At the r2SCAN+rVV10+SOC level, 1T-NbSe2 (under uniaxial strain of +1.2% in the [1-100] direction) shows a density of states within about 0.2 eV of the Fermi level of 0.609 states/eV per atom and a mean Fermi velocity of 4.465 10⁵ m/s.